First-principles data

## CdAl2O4 in Pnma, no. 62
r2SCAN meta-GGA results
magnetic moment per atom: 0.00 μ_B/atom

## Cs4Ni6BC27Te8 in Pm, no. 6
r2SCAN meta-GGA results
calculated density: 4.28 g/cc
ΔE vs. competing phases: 28 meV per atom
atomisation energy per atom: 5.88 eV atom⁻¹
D(E_F): 0.11 per eV per atom

## SrO2 in I4/mmm
the study of doping limits (r2SCAN+rVV10, against HSE06's band edges) results
p-type pinning energy relative to the VBM: -0.18 eV
n-type doping limit below the conduction band minimum: 2.53 eV

## SmNi4P2 in Pnnm, no. 58
DFT-LDA results
formation energy: -0.90 eV atom⁻¹

## HgIn2GeP4 in P-42m
DFT (PBEsol) results
formation energy: -0.07 eV atom⁻¹

## B4AsP3 in P-43m, no. 215
r2SCAN+rVV10 results
calculated density: 3.62 g/cc
ΔE vs. competing phases: 14 meV per atom
atomisation energy per atom: 5.25 eV atom⁻¹

## ordered Mg0.3Zn0.7F2 in P2/m, no. 10
r2SCAN meta-GGA results
magnetic moment per atom: 0.00 μ_B/atom

## PrGaO3 in R-3c, no. 167, element: O, temperature: 1200, vacancies: 2
PET-OMat corrected by r2SCAN+U, by classical dynamics results
log₁₀ D*(O) (value or upper bound, 1200 K, 2% O vacancies, MD with a DFT-corrected MLIP): -6.22 cm²/s
log O-ion conductivity (or upper bound) at 1200 K with 2% O vacancies: -0.63 log₁₀ of S/cm
activation energy of oxygen self-diffusion with 2% vacancies on the oxygen sublattice from molecular dynamics with a DFT-corrected interatomic potential: 0.46 eV

## SrBiTaO4F2 in Pc, no. 7
HSE06 hybrid DFT results
calculated energy gap: 5.05 eV

## Zr3AlGe2Si3(133) in Cmcm, no. 63
r2SCAN meta-GGA results
workfunction: 4.17 eV

## Sc3NiPt2 in P-3m1, no. 164
r2SCAN meta-GGA results
average volume per atom: 17.1 A^3/atom

## K2Sb4O11 in C2/m, no. 12
r2SCAN meta-GGA results
formation energy: -1.67 eV atom⁻¹

## PdPtInPb in Cmcm, (010) surface
DFT (PBEsol) results
surface energy per unit area: 0.62 J m-2

## Sr8AgIn14SbSe16S16 in Pm, no. 6
HSEsol results
average volume per atom: 26.8 A^3/atom

## Ti2Pb2C in R-3m, no. 166
r2SCAN meta-GGA results
calculated energy gap: 0.00 eV

## PrAlO3 in I4/mcm, no. 140
r2SCAN meta-GGA results
calculated density: 6.68 g/cc
ΔE vs. competing phases: -97 meV per atom

## zincochromite (ZnCr2O4), (100) slab
RPBE results
remark: on (100), next to Cr and O
RPBE energy of H2 fragments coadsorbed on neighboring sites: 0.50 eV

## Hf3Mo2N4 in I4mm, no. 107
a learned potential, on a structure that the potential relaxed and DFT didn't results
volume after relaxation with a machine-learning interatomic potential instead of DFT: 11.82 A^3/atom
MLIP formation energy (MLIP-relaxed structure, no DFT relaxation): -1.286 eV atom⁻¹
ΔE_MLIP vs. competing phases (MLIP-relaxed, not DFT-relaxed): 106 meV per atom

## Cu14Hg6CdIn13BS35 in P1
r2SCANh results
average volume per atom: 21.6 A^3/atom

## NaSc3O5 in C2/m, no. 12
r2SCAN+rVV10 results
formation energy: -3.46 eV atom⁻¹

## BeMoN2(0001) in P63mc, no. 186
r2SCAN meta-GGA results
remark: may be polar
surface energy per unit area: 2.70 J m-2

## CoSiN2 in I-42d
HSE06+D3 results
formation energy: -0.93 eV atom⁻¹

## Nb2Fe2GeSi(130) in Pmc21, no. 26
r2SCAN meta-GGA results
surface energy per unit area: 2.26 J m-2

## NaV2O5 in P21/m
DFT (PBEsol) results
calculated density: 2.73 g/cc
ΔE vs. competing phases: 11 meV per atom
lab value: NaV2O5 (α', Pmn21): density 3.47 g/cm³ (X-ray density from lattice constants)

## Cd2Al2Te5 in C2, no. 5
HSE06+D3 results
calculated energy gap: 2.43 eV

## GaSbO4 in P21212, no. 18
r2SCAN meta-GGA results
average volume per atom: 10.6 A^3/atom

## Mn11GaGe11O33(BO3) in P1
r2SCANh results
remark: the magnetic order is undecided
largest site-resolved magnetic moment: 4.21 μB
lowest energy among non-FM spin configurations, referenced to FM: -16 meV per magnetic atom

## Mg4HgAl2Se8 in P2, no. 3
r2SCAN meta-GGA results
formation energy: -1.14 eV atom⁻¹

## Pd21PtGe8Te6 in Cm, no. 8
r2SCAN meta-GGA results
formation energy: -0.44 eV atom⁻¹

## CuAlSnS4 in I-4, no. 82
r2SCAN meta-GGA results
average volume per atom: 21.7 A^3/atom

## BeSiP2 in I-42d
r2SCAN meta-GGA results
static relative permittivity ε_r screening a point charge: 9.8

## CaPd3Se4 in Pm-3n, no. 223
HSE06 hybrid DFT results
calculated energy gap: 0.00 eV